Compound  Symmetry  Method  log-log slope of magnetic moment versus volume  Bulk modulus −V(∂P/∂V) [GPa]
Sc2Y2C  #164  r²SCAN  0.27  55.8
Pt3Gd  #221  r²SCAN  0.03  182
CrNiIr  P21/m  r²SCAN  3.20  216
Mn2Te3  #11  r²SCAN  0.36  36.5
Ni5Co2Hf2  #12  r²SCAN  1.35  197
YFeNiGe2  I-4m2  r²SCAN  1.09  116
AlMn  #51  r²SCAN  1.07  91.4
CuCoBa2N  #123  r²SCAN  1.16  53.4